DFT results

Sr2NiIr3Ga4 (P-4m2, #115) by r2SCAN => average partial charge on strontium by Bader partitioning 1.40 e, average partial charge on nickel by Bader partitioning -0.26 e, average partial charge on iridium by Bader partitioning -1.35 e, average partial charge on gallium by Bader partitioning 0.38 e
Ca2Pd3PtSb4 (P-4m2, #115) by r2SCAN => average partial charge on calcium by Bader partitioning 1.47 e, average partial charge on palladium by Bader partitioning -0.71 e, average partial charge on platinum by Bader partitioning -1.02 e, average partial charge on antimony by Bader partitioning 0.05 e